First-principles data

## CaLa4Te5 (I4/m), P substitutional on Te (PTe) (next to 1 Ca and 5 La), site fraction 1/15
DFT-LDA results
remark: doubtful: it includes the strain energy of another functional's geometry
energy of substitution: -0.16 eV

## MgZn5S5Se (P3m1), Bi substitutional on Se (BiSe), site fraction 1/4
r²SCAN+D3(BJ)-ATM results
energy of substitution: 3.30 eV

## Sr2Au4InSn3 (P-4m2), Mg substitutional on In (MgIn), site fraction 1/4
PET-OMat-S (machine-learned potential) results
energy of substitution: -0.32 eV

## silver tetrathiophosphate (Ag3PS4) (Pmn2_1), Ga substitutional on Ag (GaAg) (site 1 of 2), site fraction 1/12
DFT (PBEsol) results
energy of substitution: 0.21 eV

## NaICl2 (R-3m), Te substituting for I, 1 in 7
DFT (PBEsol) results
energy of substitution: 1.17 eV

## PdCu4Sb (F-43m), Li substitutional on Cu (LiCu), site fraction 1/16
PET-OMat-S (machine-learned potential) results
energy of substitution: -0.58 eV

## TaSi2 (P3212), Sb substituting for Ta, 1 in 9
PET-OMAD-S (machine-learned potential) results
energy of substitution: 5.35 eV

## Nb3B4 (C2/m), In substitutional on Nb (InNb) (7-fold site), site fraction 1/15
TM results
remark: doubtful: it includes the strain energy of another functional's geometry
energy of substitution: 3.81 eV

## Y4CuIn (P2_1/m), Sc substitutional on Y (ScY) (12-fold site), site fraction 1/16
r2SCAN meta-GGA results
energy of substitution: 0.16 eV

## BaPd2InAl (Cmme), Y substituting for Ba, 1 in 6
r2SCAN meta-GGA results
energy of substitution: -0.36 eV

## cubic spinel zinc gallate, vanadium substitutional on Zn, site fraction 1/4
HSE06 hybrid DFT results
remark: doubtful: it includes the strain energy of another functional's geometry
energy of substitution: -0.26 eV

## BiAlF6 (R-3), Sn substitutional on Bi (SnBi), site fraction 1/4
DFT (PBEsol) results
energy of substitution: 0.97 eV

## ScCo4Al8 (Immm), Cd substitutional on Al (CdAl) (next to 5 Al, 4 Co and 1 Sc), site fraction 1/16
r2SCAN meta-GGA results
energy of substitution: 1.35 eV

## Sc4AsSb3 (Cmmm), Bi substitutional on As (BiAs), site fraction 1/4
r²SCAN+SOC results
remark: doubtful: it includes the strain energy of another functional's geometry
energy of substitution: 1.40 eV

## SnGe5Si2 (Pmm2), In substitutional on Sn (InSn), site fraction 1/4
PET-OMat-S (machine-learned potential) results
energy of substitution: 0.43 eV

## MgCd5SeTe5 (Pm), Br substitutional on Se (BrSe), site fraction 1/4
DFT (PBEsol) results
energy of substitution: 0.55 eV

## Ti2Pd9Al (P4/mmm), Ga substitutional on Al (GaAl), site fraction 1/4
r²SCAN+SOC results
remark: doubtful: it includes the strain energy of another functional's geometry
energy of substitution: 0.56 eV

## monoclinic barium orthotitanate, Bi substitutional on Ba (BiBa) (8-fold site), site fraction 1/8
SOGGA results
remark: doubtful: it includes the strain energy of another functional's geometry
energy of substitution: 5.57 eV

## TaNb2AlB8 (P6/mmm), vanadium substitutional on Ta, site fraction 1/4
HSE06 hybrid DFT results
energy of substitution: -0.09 eV

## Ca5Sn2Sb (Fmmm), In substitutional on Sn (InSn), site fraction 1/8
DFT (PBEsol) results
energy of substitution: 0.87 eV

## Al6P2As3Sb (Pm), Si substitutional on P (SiP) (site 2 of 2), site fraction 1/8
optB86b-vdW results
remark: doubtful: it includes the strain energy of another functional's geometry
energy of substitution: 2.17 eV

## ZrI2Cl (Amm2), S substitutional on I (SI) (site 2 of 3), site fraction 1/16
PET-OMat-S+D3(BJ) (machine-learned potential) results
energy of substitution: -0.22 eV

## silver indium diselenide (AgInSe2) (R-3m), Ru substitutional on Ag (RuAg), site fraction 1/13
MS-B86bl results
remark: doubtful: it includes the strain energy of another functional's geometry
energy of substitution: 0.26 eV

## MgSc3Au2 (Pmc2_1), In substitutional on Mg (InMg), site fraction 1/4
SevenNet-l3i5 (machine-learned potential) results
energy of substitution: -0.28 eV

## cubic BaMoO3, Si substitutional on Mo (SiMo), site fraction 1/8
HSE06 hybrid DFT results
remark: doubtful
energy of substitution: -0.96 eV

## BWO (Bi2WO6) (P4_2/mnm), N substitutional on O (NO) (2-fold site), site fraction 1/24
HSE06 hybrid DFT results
remark: doubtful: it includes the strain energy of another functional's geometry
energy of substitution: 4.72 eV

## In2GaP3 (P2_1), Al substitutional on Ga (AlGa), site fraction 1/4
PET-MAD-S 1.6 (machine-learned potential) results
energy of substitution: -0.47 eV

## SrCuSi3 (I4mm), As substituting for Si (5-fold site), 1 in 27
MACE-MPA-0 (machine-learned potential) results
energy of substitution: 0.03 eV

## orthorhombic calcium zirconium oxide (Pnma), Sr substitutional on Zr (SrZr), site fraction 1/8
MACE-MPA-0 (machine-learned potential) results
energy of substitution: 5.96 eV

## BeZn7Te8 (Amm2), Ga substituting for Zn (site 2 of 4), 1 in 14
r²SCAN+SOC results
remark: doubtful: it includes the strain energy of another functional's geometry
energy of substitution: 1.22 eV

## MgCdHg2Te4 (P-42m), In substitutional on Cd (InCd), site fraction 1/4
PET-OMat-S (machine-learned potential) results
energy of substitution: 0.25 eV

## K2BaCd2Te4 (P-1), Hg substitutional on Cd (HgCd), site fraction 1/6
r²SCAN+D4 results
energy of substitution: 0.69 eV